{"formula": "Au2PtIn", "sg": "I4/mmm", "xc": "PBEsol", "V/N [Å³ per atom]": 17}
{"formula": "ordered GaSe0.5S0.5", "sg": "P3m1, No. 156", "xc": "r2SCAN+D3(BJ)-ATM", "V/N [Å³ per atom]": 23}
{"formula": "BaCaPBr", "sg": "R-3m", "xc": "LDA", "V/N [Å³ per atom]": 31}
{"formula": "ordered K2Te0.5Se0.5", "sg": "P4/mmm, No. 123", "xc": "PBEsol+D3(BJ)-ATM", "V/N [Å³ per atom]": 38}
{"formula": "Ga3AlP2Sb2", "sg": "R3m", "xc": "PBEsol", "V/N [Å³ per atom]": 24}
{"formula": "MgTi4AlC2", "sg": "P-6m2, No. 187", "xc": "r2SCAN+SOC", "V/N [Å³ per atom]": 15}
{"formula": "CaAlAs", "sg": "I4/mmm", "xc": "HSE06", "V/N [Å³ per atom]": 22}
{"formula": "Pd5Sn7", "sg": "I4mm, No. 107", "case": "-1.5% strain applied along the [100] axis", "xc": "HSE06", "V/N [Å³ per atom]": 21}